Relaxed structures from a DFT study of these cases:
- bis(ethylcyclopentadienyl)ruthenium adsorbed on a full inhibitor layer of imidazole (bound by imidazole → C3H3N2* + ½ H2; 3.9 per nm²) on bare TiN(100)
- the reaction [C3H3N2]* + Ru(EtCp)2 → EtCp* + [C3H3N2]Ru(EtCp)* (Ru(EtCp)2 = bis(ethylcyclopentadienyl)ruthenium) at a full inhibitor layer of imidazole (bound by imidazole → C3H3N2* + ½ H2; 3.9 per nm²) on bare TiN(100)
- bis(ethylcyclopentadienyl)ruthenium adsorbed on a full inhibitor layer of imidazole (bound by imidazole → C3H3N2* + ½ H2; 3.9 per nm²), less one molecule per cell, on bare TiN(100)
- the reaction [C3H3N2]* + Ru(EtCp)2 → EtCp* + [C3H3N2]Ru(EtCp)* (Ru(EtCp)2 = bis(ethylcyclopentadienyl)ruthenium) at a full inhibitor layer of imidazole (bound by imidazole → C3H3N2* + ½ H2; 3.9 per nm²), less one molecule per cell, on bare TiN(100)

They can include metastable forms and reference structures, such as a clean host or a free molecule. Learned potentials proposed many of the starting structures, and made any amorphous part.

A slab (C35H39N94RuTi80), relaxed in r2SCAN+rVV10 with the first 80 atoms held:
249
Lattice="13.3585 0 0 0 13.3585 0 0 0 30" pbc="T T F"
N 0 0 6
N 6.679 0 6
Ti 4.676 0.668 6
Ti 11.355 0.668 6
N 2.672 1.336 6
N 9.351 1.336 6
Ti 0.668 2.004 6
Ti 7.347 2.004 6
N 5.343 2.672 6
N 12.023 2.672 6
Ti 3.34 3.34 6
Ti 10.019 3.34 6
N 1.336 4.008 6
N 8.015 4.008 6
Ti 6.011 4.676 6
Ti 12.691 4.676 6
N 4.008 5.343 6
N 10.687 5.343 6
Ti 2.004 6.011 6
Ti 8.683 6.011 6
N 0 6.679 6
N 6.679 6.679 6
Ti 4.676 7.347 6
Ti 11.355 7.347 6
N 2.672 8.015 6
N 9.351 8.015 6
Ti 0.668 8.683 6
Ti 7.347 8.683 6
N 5.343 9.351 6
N 12.023 9.351 6
Ti 3.34 10.019 6
Ti 10.019 10.019 6
N 1.336 10.687 6
N 8.015 10.687 6
Ti 6.011 11.355 6
Ti 12.691 11.355 6
N 4.008 12.023 6
N 10.687 12.023 6
Ti 2.004 12.691 6
Ti 8.683 12.691 6
Ti 0 0 8.112
Ti 6.679 0 8.112
N 4.676 0.668 8.112
N 11.355 0.668 8.112
Ti 2.672 1.336 8.112
Ti 9.351 1.336 8.112
N 0.668 2.004 8.112
N 7.347 2.004 8.112
Ti 5.343 2.672 8.112
Ti 12.023 2.672 8.112
N 3.34 3.34 8.112
N 10.019 3.34 8.112
Ti 1.336 4.008 8.112
Ti 8.015 4.008 8.112
N 6.011 4.676 8.112
N 12.691 4.676 8.112
Ti 4.008 5.343 8.112
Ti 10.687 5.343 8.112
N 2.004 6.011 8.112
N 8.683 6.011 8.112
Ti 0 6.679 8.112
Ti 6.679 6.679 8.112
N 4.676 7.347 8.112
N 11.355 7.347 8.112
Ti 2.672 8.015 8.112
Ti 9.351 8.015 8.112
N 0.668 8.683 8.112
N 7.347 8.683 8.112
Ti 5.343 9.351 8.112
Ti 12.023 9.351 8.112
N 3.34 10.019 8.112
N 10.019 10.019 8.112
Ti 1.336 10.687 8.112
Ti 8.015 10.687 8.112
N 6.011 11.355 8.112
N 12.691 11.355 8.112
Ti 4.008 12.023 8.112
Ti 10.687 12.023 8.112
N 2.004 12.691 8.112
N 8.683 12.691 8.112
Ti 4.682 0.658 10.236
Ti 11.37 0.653 10.232
N 2.675 1.335 10.235
N 9.347 1.344 10.221
Ti 0.66 1.993 10.186
Ti 7.304 2.003 10.243
N 12.022 2.668 10.241
Ti 3.376 3.324 10.238
Ti 10.034 3.362 10.222
N 8.015 4.004 10.247
Ti 6.019 4.7 10.233
Ti 12.671 4.674 10.233
Ti 2.014 6.043 10.224
Ti 8.686 6.01 10.224
N 13.357 6.677 10.238
Ti 11.352 7.342 10.246
Ti 4.667 7.352 10.237
N 9.351 8.019 10.244
Ti 0.669 8.685 10.237
Ti 7.335 8.664 10.223
Ti 3.334 10.005 10.248
Ti 10.038 10.026 10.235
N 1.333 10.688 10.246
N 8.008 10.68 10.24
Ti 12.678 11.35 10.241
Ti 5.988 11.379 10.248
Ti 2.016 12.686 10.238
Ti 8.682 12.683 10.18
N 6.678 0 10.267
N 5.346 2.676 10.26
N 1.343 4.011 10.256
N 4.009 5.342 10.251
N 10.685 5.348 10.258
N 6.678 6.682 10.258
N 2.674 8.016 10.266
N 12.024 9.348 10.265
N 5.341 9.358 10.254
N 4.003 12.02 10.268
N 10.688 12.022 10.261
N 0.004 13.349 10.265
Ti 2.664 1.342 12.244
Ti 9.349 1.338 12.205
N 0.664 2.027 12.19
Ti 8.008 4.016 12.25
Ti 13.346 6.674 12.234
Ti 9.351 8.004 12.239
Ti 1.333 10.688 12.248
N 8.68 12.672 12.16
N 4.684 0.672 12.338
N 11.339 0.665 12.322
Ti 12.045 2.664 12.281
N 10.02 3.318 12.327
Ti 1.35 3.994 12.268
N 6.025 4.705 12.339
Ti 4.018 5.339 12.253
N 1.996 5.982 12.288
N 8.677 6.015 12.295
N 4.677 7.348 12.338
N 0.671 8.677 12.303
N 7.348 8.702 12.313
Ti 5.332 9.355 12.256
N 10.017 10.009 12.341
Ti 8.023 10.697 12.268
N 1.988 12.696 12.31
Ti 6.701 0.003 12.352
N 7.364 2.005 12.36
N 3.338 3.341 12.363
N 12.698 4.676 12.358
N 11.348 7.342 12.375
Ti 11.987 9.368 12.425
N 3.329 10.006 12.39
N 6 11.353 12.365
N 12.687 11.376 12.366
Ti 10.681 12.052 12.353
Ti 0.002 13.357 12.393
Ti 5.348 2.664 12.481
Ti 10.68 5.313 12.461
Ti 6.692 6.704 12.477
Ti 2.667 7.982 12.535
Ti 4.016 12.041 12.485
N 0.216 0.675 14.522
N 5.432 2.782 14.515
N 10.398 5.17 14.516
N 6.861 6.969 14.516
H 1.765 8.384 14.478
N 3.792 12.224 14.524
C 8.968 0.018 14.588
H 9.261 1.071 14.551
H 0.876 5.771 14.62
N 12.227 9.364 14.559
N 9.878 12.38 14.636
N 7.683 13.008 14.646
H 2.34 0.958 14.666
C 1.346 1.413 14.675
C 2.405 7.501 14.689
H 7.931 8.834 14.662
H 1.923 11.176 14.749
C 12.57 1.586 14.78
H 10.229 3.052 14.772
H 12.462 7.252 14.848
C 9.093 11.266 14.833
C 7.757 11.642 14.83
H 11.551 1.252 14.887
N 1.149 2.709 14.941
H 7.507 2.472 15.006
C 13.146 2.824 15.025
H 3.382 3.238 14.969
H 9.548 10.303 15.011
H 6.871 11.059 15.039
C 1.673 6.284 15.149
C 12.73 8.256 15.141
H 12.553 11.441 15.06
H 5.416 0.105 15.237
C 10.128 4.025 15.224
H 10.25 7.215 15.171
C 7.471 8.016 15.188
C 2.687 11.793 15.205
C 4.39 3.125 15.339
H 12.667 3.751 15.307
H 5.844 5.259 15.31
C 12.778 10.41 15.279
C 6.521 2.723 15.359
C 10.159 6.172 15.431
H 3.71 9.784 15.433
C 6.383 6.173 15.516
H 5.112 8.724 15.503
C 4.49 12.964 15.466
C 3.289 7.749 15.834
C 4.149 8.952 15.986
C 2.453 5.619 16.127
N 0.208 8.522 16.143
C 0.234 9.891 16.252
H 2.373 4.587 16.424
N 9.775 4.222 16.475
C 7.319 7.793 16.531
N 2.631 12.174 16.461
C 6.084 3.02 16.626
N 4.736 3.272 16.604
C 9.779 5.585 16.614
C 3.405 6.573 16.601
C 3.774 12.923 16.634
N 6.624 6.632 16.733
H 0.852 10.407 16.971
Ru 1.3 7.06 17.227
H 4.154 6.387 17.356
H 7.657 8.405 17.355
C 4.41 9.368 17.427
H 6.667 3.094 17.53
H 9.475 6.057 17.535
H 5.079 10.229 17.461
H 4.004 0.04 17.574
H 11.261 7.785 17.593
H 3.473 9.653 17.91
H 12.419 5.29 17.997
H 4.869 8.555 17.991
C 13.18 5.94 18.405
H 11.972 9.162 18.425
C 11.748 8.098 18.52
H 1.58 4.584 18.726
C 13.014 7.328 18.693
C 1.145 5.569 18.804
C 0.886 7.825 19.244
C 1.8 6.732 19.312
H 9.875 8.406 19.567
H 1.067 8.835 19.58
H 2.814 6.777 19.679
C 10.808 7.857 19.704
H 10.568 6.797 19.801
H 11.261 8.186 20.64

A slab (C32H36N92RuTi80), relaxed in r2SCAN+rVV10 with the first 80 atoms held:
241
Lattice="13.3585 0 0 0 13.3585 0 0 0 30" pbc="T T F"
N 0 0 6
N 6.679 0 6
Ti 4.676 0.668 6
Ti 11.355 0.668 6
N 2.672 1.336 6
N 9.351 1.336 6
Ti 0.668 2.004 6
Ti 7.347 2.004 6
N 5.343 2.672 6
N 12.023 2.672 6
Ti 3.34 3.34 6
Ti 10.019 3.34 6
N 1.336 4.008 6
N 8.015 4.008 6
Ti 6.011 4.676 6
Ti 12.691 4.676 6
N 4.008 5.343 6
N 10.687 5.343 6
Ti 2.004 6.011 6
Ti 8.683 6.011 6
N 0 6.679 6
N 6.679 6.679 6
Ti 4.676 7.347 6
Ti 11.355 7.347 6
N 2.672 8.015 6
N 9.351 8.015 6
Ti 0.668 8.683 6
Ti 7.347 8.683 6
N 5.343 9.351 6
N 12.023 9.351 6
Ti 3.34 10.019 6
Ti 10.019 10.019 6
N 1.336 10.687 6
N 8.015 10.687 6
Ti 6.011 11.355 6
Ti 12.691 11.355 6
N 4.008 12.023 6
N 10.687 12.023 6
Ti 2.004 12.691 6
Ti 8.683 12.691 6
Ti 0 0 8.112
Ti 6.679 0 8.112
N 4.676 0.668 8.112
N 11.355 0.668 8.112
Ti 2.672 1.336 8.112
Ti 9.351 1.336 8.112
N 0.668 2.004 8.112
N 7.347 2.004 8.112
Ti 5.343 2.672 8.112
Ti 12.023 2.672 8.112
N 3.34 3.34 8.112
N 10.019 3.34 8.112
Ti 1.336 4.008 8.112
Ti 8.015 4.008 8.112
N 6.011 4.676 8.112
N 12.691 4.676 8.112
Ti 4.008 5.343 8.112
Ti 10.687 5.343 8.112
N 2.004 6.011 8.112
N 8.683 6.011 8.112
Ti 0 6.679 8.112
Ti 6.679 6.679 8.112
N 4.676 7.347 8.112
N 11.355 7.347 8.112
Ti 2.672 8.015 8.112
Ti 9.351 8.015 8.112
N 0.668 8.683 8.112
N 7.347 8.683 8.112
Ti 5.343 9.351 8.112
Ti 12.023 9.351 8.112
N 3.34 10.019 8.112
N 10.019 10.019 8.112
Ti 1.336 10.687 8.112
Ti 8.015 10.687 8.112
N 6.011 11.355 8.112
N 12.691 11.355 8.112
Ti 4.008 12.023 8.112
Ti 10.687 12.023 8.112
N 2.004 12.691 8.112
N 8.683 12.691 8.112
N 0.008 0 10.248
N 6.68 0.003 10.248
Ti 11.355 0.648 10.243
Ti 4.669 0.667 10.231
N 9.347 1.345 10.249
Ti 0.664 2.006 10.239
Ti 7.313 2.014 10.235
Ti 3.365 3.33 10.246
Ti 10.036 3.365 10.238
N 8.014 4.004 10.247
Ti 6.014 4.695 10.233
Ti 12.684 4.673 10.228
N 4.007 5.342 10.249
Ti 2.003 6.005 10.232
Ti 8.672 6.006 10.213
N 0.001 6.676 10.242
N 6.674 6.684 10.249
Ti 11.345 7.309 10.223
Ti 4.663 7.351 10.232
N 9.352 8.019 10.237
Ti 0.7 8.672 10.217
Ti 7.34 8.667 10.218
N 12.027 9.341 10.238
N 5.346 9.354 10.245
Ti 3.346 10.023 10.227
Ti 10.018 10.041 10.217
N 1.335 10.687 10.24
N 8.009 10.685 10.249
Ti 5.998 11.366 10.233
Ti 12.681 11.37 10.221
Ti 2.028 12.686 10.227
Ti 8.697 12.684 10.201
N 2.67 1.337 10.252
N 5.343 2.677 10.261
N 12.021 2.664 10.258
N 1.34 4.002 10.268
N 10.682 5.34 10.251
N 2.676 8.013 10.251
N 4.011 12.023 10.256
N 10.688 12.022 10.254
Ti 9.353 1.32 12.248
Ti 8.009 4.011 12.248
Ti -0.001 6.67 12.24
Ti 9.351 8.01 12.227
Ti 12.025 9.348 12.215
Ti 5.343 9.354 12.244
Ti 1.349 10.685 12.234
N 8.658 12.704 12.248
Ti 6.674 0.005 12.251
N 4.678 0.667 12.349
Ti 2.669 1.334 12.262
N 0.663 1.991 12.347
Ti 12.03 2.678 12.28
Ti 1.335 3.981 12.339
N 6.024 4.707 12.326
N 12.68 4.683 12.32
Ti 4.013 5.355 12.252
N 1.996 5.988 12.316
N 8.668 6.019 12.273
N 4.673 7.354 12.326
N 11.358 7.355 12.35
N 0.662 8.684 12.343
N 7.357 8.703 12.314
N 3.343 10.018 12.333
N 10.034 9.992 12.313
Ti 8.034 10.713 12.284
N 12.691 11.334 12.345
N 6.025 11.355 12.348
N 2.001 12.686 12.307
Ti 13.344 13.346 12.281
N 11.356 0.664 12.365
N 7.355 2.002 12.358
N 3.341 3.343 12.364
N 10.013 3.331 12.369
Ti 10.672 5.346 12.45
Ti 2.648 8.015 12.442
Ti 10.695 11.995 12.385
Ti 5.347 2.681 12.483
Ti 6.699 6.71 12.477
Ti 4.021 12.022 12.475
N 5.428 2.851 14.517
N 10.426 5.455 14.484
N 6.848 6.951 14.483
N 2.539 7.825 14.474
N 3.93 12.021 14.511
N 10.132 11.959 14.48
H 1.117 12.724 14.52
H 12.67 12.968 14.454
H 6.813 9.098 14.73
H 10.377 0.691 14.829
H 1.904 4.652 14.84
H 9.113 10.072 14.765
C 9.042 11.151 14.782
H 3.784 4.177 14.903
H 0.535 8.459 14.922
C 9.721 13.187 14.883
H 4.345 0.718 14.981
H 9.626 3.519 14.953
C 1.228 3.807 14.951
H 12.592 4.848 14.987
H 4.468 6.985 14.959
H 11.106 7.444 14.965
H 3.345 9.997 14.982
H 7.137 1.649 15.106
C 13.163 3.946 15.126
C 0.18 12.72 15.086
H 6.902 4.919 15.199
C 6.83 8.128 15.209
C 1.586 2.459 15.349
C 4.611 3.616 15.31
C 9.939 4.487 15.322
C 10.682 6.521 15.328
C 3.464 7.203 15.288
C 1.436 7.975 15.274
C 3.467 11.009 15.331
C 8.053 11.952 15.335
C 3.97 13.124 15.327
H 2.587 2.059 15.421
C 6.359 2.335 15.402
C 6.873 5.969 15.447
H 0.006 11.699 15.431
N 8.49 13.242 15.384
C 12.646 2.675 15.532
C 0.387 1.767 15.716
H 7.087 11.663 15.728
H 11.617 2.479 15.797
C 0.269 0.368 16.223
C 2.879 7.032 16.52
N 1.6 7.524 16.502
N 6.835 7.95 16.508
N 4.931 3.609 16.585
N 9.894 4.839 16.59
C 10.357 6.127 16.604
C 3.259 11.553 16.575
N 3.574 12.887 16.563
C 6.033 2.794 16.654
C 6.869 6.588 16.671
H 1.137 0.133 16.842
H 12.735 0.295 16.85
Ru 0.682 3.439 17.046
H 3.318 6.6 17.405
H 10.431 6.695 17.518
H 2.917 11.055 17.47
H 6.526 2.583 17.59
H 6.898 6.129 17.647
H 11.163 1.922 18.024
H 0.871 6.086 18.227
H 3.058 4.458 18.311
C 0.887 5.045 18.518
C 2.04 4.197 18.561
C 13.109 4.253 18.845
C 1.606 2.889 18.93
H 12.085 4.594 18.853
H 2.239 2.018 19.019
C 11.245 1.831 19.109
C 0.185 2.91 19.104
H 13.162 0.83 19.195
H 10.701 0.939 19.421
C 12.701 1.757 19.549
H 10.739 2.696 19.539
H 12.746 1.709 20.644

A slab (C32H36N92RuTi80), relaxed in r2SCAN+rVV10 with the first 80 atoms held:
241
Lattice="13.3585 0 0 0 13.3585 0 0 0 30" pbc="T T F"
N 0 0 6
N 6.679 0 6
Ti 4.676 0.668 6
Ti 11.355 0.668 6
N 2.672 1.336 6
N 9.351 1.336 6
Ti 0.668 2.004 6
Ti 7.347 2.004 6
N 5.343 2.672 6
N 12.023 2.672 6
Ti 3.34 3.34 6
Ti 10.019 3.34 6
N 1.336 4.008 6
N 8.015 4.008 6
Ti 6.011 4.676 6
Ti 12.691 4.676 6
N 4.008 5.343 6
N 10.687 5.343 6
Ti 2.004 6.011 6
Ti 8.683 6.011 6
N 0 6.679 6
N 6.679 6.679 6
Ti 4.676 7.347 6
Ti 11.355 7.347 6
N 2.672 8.015 6
N 9.351 8.015 6
Ti 0.668 8.683 6
Ti 7.347 8.683 6
N 5.343 9.351 6
N 12.023 9.351 6
Ti 3.34 10.019 6
Ti 10.019 10.019 6
N 1.336 10.687 6
N 8.015 10.687 6
Ti 6.011 11.355 6
Ti 12.691 11.355 6
N 4.008 12.023 6
N 10.687 12.023 6
Ti 2.004 12.691 6
Ti 8.683 12.691 6
Ti 0 0 8.112
Ti 6.679 0 8.112
N 4.676 0.668 8.112
N 11.355 0.668 8.112
Ti 2.672 1.336 8.112
Ti 9.351 1.336 8.112
N 0.668 2.004 8.112
N 7.347 2.004 8.112
Ti 5.343 2.672 8.112
Ti 12.023 2.672 8.112
N 3.34 3.34 8.112
N 10.019 3.34 8.112
Ti 1.336 4.008 8.112
Ti 8.015 4.008 8.112
N 6.011 4.676 8.112
N 12.691 4.676 8.112
Ti 4.008 5.343 8.112
Ti 10.687 5.343 8.112
N 2.004 6.011 8.112
N 8.683 6.011 8.112
Ti 0 6.679 8.112
Ti 6.679 6.679 8.112
N 4.676 7.347 8.112
N 11.355 7.347 8.112
Ti 2.672 8.015 8.112
Ti 9.351 8.015 8.112
N 0.668 8.683 8.112
N 7.347 8.683 8.112
Ti 5.343 9.351 8.112
Ti 12.023 9.351 8.112
N 3.34 10.019 8.112
N 10.019 10.019 8.112
Ti 1.336 10.687 8.112
Ti 8.015 10.687 8.112
N 6.011 11.355 8.112
N 12.691 11.355 8.112
Ti 4.008 12.023 8.112
Ti 10.687 12.023 8.112
N 2.004 12.691 8.112
N 8.683 12.691 8.112
Ti 4.675 0.661 10.222
Ti 11.36 0.66 10.225
N 2.671 1.341 10.246
N 9.346 1.341 10.25
Ti 0.655 2.007 10.216
Ti 7.312 2.012 10.228
N 5.346 2.675 10.249
N 12.024 2.671 10.25
Ti 3.377 3.333 10.238
Ti 10.043 3.358 10.233
N 8.017 4.004 10.242
Ti 6.013 4.701 10.233
Ti 12.667 4.684 10.242
Ti 2.005 6.027 10.214
Ti 8.686 6.004 10.224
Ti 11.355 7.324 10.243
Ti 4.675 7.352 10.241
N 9.35 8.012 10.248
Ti 0.668 8.682 10.228
Ti 7.329 8.655 10.241
Ti 3.35 10.011 10.222
Ti 10.03 10.022 10.197
N 1.331 10.691 10.241
N 8.013 10.676 10.248
Ti 5.997 11.359 10.206
Ti 12.667 11.373 10.228
Ti 2.016 12.694 10.226
Ti 8.703 12.679 10.235
N 6.686 13.355 10.246
N 0.006 0.003 10.252
N 1.339 4.01 10.253
N 4.005 5.348 10.255
N 10.685 5.344 10.26
N 0.001 6.679 10.252
N 6.678 6.679 10.258
N 2.671 8.02 10.257
N 12.023 9.348 10.25
N 5.347 9.353 10.258
N 4.004 12.02 10.255
N 10.685 12.023 10.253
Ti 2.675 1.337 12.246
Ti 9.344 1.322 12.238
Ti 1.334 3.996 12.247
Ti 8.023 4.006 12.238
N 10.003 9.989 12.239
Ti 1.33 10.702 12.226
Ti 13.355 0.025 12.29
N 4.667 0.654 12.305
N 11.337 0.662 12.326
N 0.687 2.01 12.316
Ti 12.036 2.673 12.298
N 10.013 3.317 12.338
N 6.012 4.679 12.326
Ti 3.989 5.358 12.272
N 2.001 5.991 12.282
N 8.685 6.004 12.3
Ti 0.012 6.677 12.275
N 4.675 7.364 12.329
Ti 9.346 8 12.25
N 0.653 8.711 12.34
Ti 5.357 9.373 12.303
Ti 11.996 9.362 12.29
N 3.316 10.02 12.311
Ti 8.038 10.685 12.254
N 6.049 11.349 12.25
N 12.711 11.375 12.318
Ti 6.675 13.339 12.254
N 7.359 1.998 12.352
Ti 5.359 2.674 12.421
N 3.333 3.346 12.362
N 12.701 4.676 12.373
N 11.355 7.354 12.372
Ti 2.645 8.05 12.398
N 7.353 8.683 12.375
Ti 3.98 12.021 12.397
Ti 10.699 12.028 12.383
N 2.006 12.698 12.366
N 8.681 12.692 12.369
Ti 10.691 5.345 12.481
Ti 6.677 6.682 12.502
N 4.405 11.706 14.447
N 5.382 2.571 14.471
N 10.506 5.264 14.509
N 6.741 6.557 14.513
N 2.434 7.745 14.483
N 10.771 11.427 14.466
H 11.523 2.593 14.71
H 0.297 7.721 14.697
C 11.553 10.31 14.746
H 12.633 10.357 14.714
H 12.068 13.264 14.743
H 5.377 0.221 14.786
H 3.297 2.862 14.819
H 8.519 4.452 14.781
H 4.124 9.594 14.782
C 4.809 10.431 14.821
C 12.487 2.126 14.927
H 4.418 7.059 14.933
C 1.238 7.204 14.864
C 9.536 11.054 14.882
H 8.684 11.725 14.865
H 1.934 12.258 14.918
C 5.42 12.502 14.873
C 12.772 0.701 14.958
H 5.643 4.778 15.027
C 3.36 6.871 15.004
H 7.957 8.289 14.968
H 7.422 2.217 15.051
C 4.262 2.635 15.245
C 9.479 4.704 15.222
H 12.44 5.917 15.221
C 7.433 7.419 15.336
C 10.729 9.343 15.308
C 6.398 2.324 15.368
C 6.237 5.602 15.38
N 9.456 9.82 15.376
C 0.26 2.808 15.494
C 11.467 5.529 15.465
C 6.04 10.549 15.452
N 6.425 11.857 15.465
C 0.71 0.515 15.568
H 9.822 0.751 15.578
H 0.349 3.877 15.642
N 1.337 6.078 15.559
C 2.682 5.855 15.653
H 10.983 8.357 15.678
C 1.378 12.554 15.817
C 1.22 1.82 15.884
H 6.638 9.78 15.918
H 0.598 11.802 15.976
H 8.25 0.167 16.184
H 3.089 5.02 16.205
H 2.145 2.013 16.407
C 9.166 0.692 16.457
N 4.483 2.448 16.534
N 9.713 4.589 16.509
C 5.837 2.253 16.621
C 6.628 5.948 16.645
N 7.382 7.095 16.607
H 8.91 1.714 16.742
C 10.972 5.117 16.673
H 3.139 13.297 16.851
Ru 12.723 1.48 16.98
C 2.348 12.558 16.992
H 2.82 11.581 17.099
H 10.209 12.336 17.267
H 6.326 2.075 17.566
H 11.446 5.168 17.641
H 6.426 5.43 17.57
C 9.879 13.326 17.594
H 1.825 12.797 17.92
H 10.384 2.858 18.01
C 11.046 0.72 18.145
C 11.13 2.14 18.318
H 9.162 13.153 18.406
C 12.274 0.161 18.633
H 12.524 12.468 18.638
C 12.395 2.45 18.901
C 13.104 1.226 19.1
H 12.765 3.438 19.129
H 0.739 1.131 19.511

A slab (C18H18N92Ti80), relaxed in r2SCAN+rVV10 with the first 80 atoms held:
208
Lattice="13.3585 0 0 0 13.3585 0 0 0 25" pbc="T T F"
N 0 0 6
N 6.679 0 6
Ti 4.676 0.668 6
Ti 11.355 0.668 6
N 2.672 1.336 6
N 9.351 1.336 6
Ti 0.668 2.004 6
Ti 7.347 2.004 6
N 5.343 2.672 6
N 12.023 2.672 6
Ti 3.34 3.34 6
Ti 10.019 3.34 6
N 1.336 4.008 6
N 8.015 4.008 6
Ti 6.011 4.676 6
Ti 12.691 4.676 6
N 4.008 5.343 6
N 10.687 5.343 6
Ti 2.004 6.011 6
Ti 8.683 6.011 6
N 0 6.679 6
N 6.679 6.679 6
Ti 4.676 7.347 6
Ti 11.355 7.347 6
N 2.672 8.015 6
N 9.351 8.015 6
Ti 0.668 8.683 6
Ti 7.347 8.683 6
N 5.343 9.351 6
N 12.023 9.351 6
Ti 3.34 10.019 6
Ti 10.019 10.019 6
N 1.336 10.687 6
N 8.015 10.687 6
Ti 6.011 11.355 6
Ti 12.691 11.355 6
N 4.008 12.023 6
N 10.687 12.023 6
Ti 2.004 12.691 6
Ti 8.683 12.691 6
Ti 0 0 8.112
Ti 6.679 0 8.112
N 4.676 0.668 8.112
N 11.355 0.668 8.112
Ti 2.672 1.336 8.112
Ti 9.351 1.336 8.112
N 0.668 2.004 8.112
N 7.347 2.004 8.112
Ti 5.343 2.672 8.112
Ti 12.023 2.672 8.112
N 3.34 3.34 8.112
N 10.019 3.34 8.112
Ti 1.336 4.008 8.112
Ti 8.015 4.008 8.112
N 6.011 4.676 8.112
N 12.691 4.676 8.112
Ti 4.008 5.343 8.112
Ti 10.687 5.343 8.112
N 2.004 6.011 8.112
N 8.683 6.011 8.112
Ti 0 6.679 8.112
Ti 6.679 6.679 8.112
N 4.676 7.347 8.112
N 11.355 7.347 8.112
Ti 2.672 8.015 8.112
Ti 9.351 8.015 8.112
N 0.668 8.683 8.112
N 7.347 8.683 8.112
Ti 5.343 9.351 8.112
Ti 12.023 9.351 8.112
N 3.34 10.019 8.112
N 10.019 10.019 8.112
Ti 1.336 10.687 8.112
Ti 8.015 10.687 8.112
N 6.011 11.355 8.112
N 12.691 11.355 8.112
Ti 4.008 12.023 8.112
Ti 10.687 12.023 8.112
N 2.004 12.691 8.112
N 8.683 12.691 8.112
N 0.005 0.001 10.241
Ti 4.675 0.662 10.228
Ti 11.347 0.667 10.235
N 2.673 1.34 10.244
Ti 0.663 2.01 10.226
Ti 7.321 2.013 10.245
N 12.026 2.672 10.242
Ti 3.378 3.33 10.237
Ti 10.03 3.34 10.194
N 1.34 4.008 10.246
N 8.014 4.006 10.236
Ti 6.012 4.694 10.237
Ti 12.671 4.685 10.231
Ti 2.006 6.024 10.199
Ti 8.681 6.007 10.232
N -0.001 6.68 10.244
Ti 11.357 7.343 10.246
Ti 4.68 7.35 10.245
Ti 0.665 8.679 10.227
Ti 7.329 8.66 10.247
Ti 3.355 10.007 10.221
Ti 10.028 10.025 10.207
N 1.332 10.689 10.238
Ti 5.996 11.359 10.209
Ti 12.658 11.361 10.22
Ti 2.027 12.69 10.218
Ti 8.71 12.691 10.248
N 9.342 1.338 10.273
N 5.348 2.673 10.258
N 4.007 5.346 10.252
N 10.684 5.349 10.271
N 6.677 6.677 10.263
N 2.672 8.019 10.261
N 9.348 8.013 10.253
N 12.021 9.349 10.251
N 5.346 9.351 10.26
N 8.015 10.682 10.254
N 4.007 12.017 10.261
N 10.685 12.028 10.264
N 6.688 13.357 10.254
Ti 0.011 0.014 12.231
Ti 2.679 1.336 12.249
N 10.033 3.322 12.178
Ti 1.33 4.004 12.241
Ti 8.021 4.012 12.244
N 2.004 5.986 12.227
Ti 1.333 10.692 12.219
N 6.047 11.349 12.241
N 4.665 0.643 12.301
Ti 9.34 1.351 12.327
Ti 12.02 2.678 12.293
N 3.329 3.346 12.346
N 6.005 4.673 12.342
N 12.71 4.691 12.322
Ti 3.984 5.355 12.278
N 8.699 6 12.319
Ti 0.008 6.68 12.269
N 4.675 7.363 12.343
Ti 9.347 7.992 12.261
N 0.651 8.71 12.346
Ti 5.354 9.372 12.318
Ti 11.995 9.363 12.301
N 3.308 10.008 12.309
N 10.002 9.997 12.255
Ti 8.04 10.687 12.262
N 12.718 11.378 12.302
Ti 6.676 13.344 12.264
N 11.364 0.664 12.362
N 0.672 2.011 12.393
N 7.348 2.006 12.37
Ti 10.696 5.345 12.408
N 11.35 7.342 12.399
Ti 2.637 8.036 12.387
N 7.353 8.687 12.378
Ti 3.974 12.013 12.409
Ti 10.713 12.052 12.416
N 2.003 12.691 12.373
N 8.686 12.699 12.381
Ti 5.353 2.678 12.457
Ti 6.669 6.689 12.486
N 5.191 2.479 14.499
N 10.543 4.582 14.532
N 6.81 6.561 14.516
N 2.346 7.532 14.487
N 10.857 11.472 14.484
N 4.402 11.615 14.456
C 9.429 3.817 14.632
H 8.429 4.262 14.639
H 0.201 7.416 14.611
H 3.049 2.463 14.724
C 1.154 6.895 14.702
C 11.612 10.326 14.738
H 12.694 10.35 14.714
H 5.397 0.114 14.793
N 9.64 2.506 14.817
C 11.567 3.675 14.753
H 4.143 9.493 14.765
C 4.836 10.325 14.753
C 5.444 12.394 14.84
C 11.008 2.417 14.918
H 12.585 4.013 14.891
C 3.273 6.603 14.898
H 4.326 6.836 14.94
H 8.214 8.159 14.913
C 9.621 11.136 14.929
H 8.786 11.827 14.93
H 5.683 4.801 15.051
H 11.489 1.482 15.168
C 4.016 2.296 15.185
H 7.22 2.27 15.211
N 1.253 5.655 15.18
C 2.601 5.464 15.315
C 7.736 7.253 15.263
C 10.769 9.386 15.315
C 6.11 10.426 15.297
N 6.494 11.733 15.329
C 6.167 2.244 15.448
C 6.404 5.539 15.358
N 9.514 9.897 15.412
H 11.001 8.394 15.683
H 6.745 9.645 15.692
H 3.008 4.565 15.754
N 4.172 1.986 16.455
C 7.086 5.68 16.539
N 7.928 6.761 16.467
C 5.532 1.958 16.633
H 7.018 5.069 17.426
H 5.972 1.722 17.589
